DFT results

1. ordered ZnTe0.5Se0.5 [I-42d, tetragonal]: PET-OMat-S (machine-learned potential) G_VRH 23.59 GPa, Young's modulus (Voigt–Reuss–Hill average) 60.80 GPa, elastic constant C11 67.61 GPa, elastic constant C12 37.66 GPa, elastic constant C13 38.37 GPa, elastic constant C33 67.51 GPa
2. ZrVCN [Pmma, orthorhombic]: HSE03+SOC theoretical energy band gap 0.0 eV
3. AgAuIn4 [P-3m1], 4 + 4 superlattice: SOGGA theoretical energy band gap 0.0 eV
4. AlB2-type tungsten diboride: r2SCAN enthalpy of formation 0.0 eV per atom
5. RbBrCl2 [R-3m, rhombohedral]: DD-RSH-CAM theoretical energy band gap 5.4 eV
6. TaCuNiPd [P21/m, monoclinic], 1 + 1 superlattice: PBEsol enthalpy of formation -0.2 eV per atom
7. Ni2Cu [P-3m1, trigonal]: RPA@PBEsol (remark: doubtful: it includes the strain energy of another functional's geometry) enthalpy of formation 0.0 eV per atom
8. ZrMoSe4 [Cm, monoclinic]: r2SCAN+rVV10 N(E) within ~0.4 eV of E_F 0.527 states/eV per atom
9. Ru2CuAl2 [I4mm, tetragonal]: HSE06 theoretical energy band gap 0.0 eV
10. SrMg2AsP [Cmme, orthorhombic], 2 + 2 superlattice: PBEsol enthalpy of formation -0.8 eV per atom
11. SnGeSeTe [R3m]: PBEsol enthalpy of formation -0.3 eV per atom
12. MnRhCoAl [F-43m, cubic]: PBEsol V/N 12 Å³ per atom
13. Hf4AgHgN2 [P-3m1], 2 + 2 superlattice: PBEsol V/N 16 Å³ per atom
14. ordered Ba0.5Sr0.5O [P-6m2, hexagonal], 3 + 3 superlattice: HSE06 crystal density 5.730 g/cm³, mean nearest-neighbor separation 2.646 Å, a-axis lattice constant 3.661 Å, cell length c 19.25 Å, average distance between Ba and its 6 nearest neighbours 2.695 Å, average distance between Sr and its 6 nearest neighbours 2.613 Å
15. BaMgPH [P3m1, trigonal]: r2SCAN hole effective mass m_h* harmonically averaged over directions 0.645 m_e
16. La2Y2GePTe2 [Cmmm, orthorhombic], 1 + 1 superlattice: r2SCAN+SOC N(E) within ~0.4 eV of E_F 0.279 states/eV per atom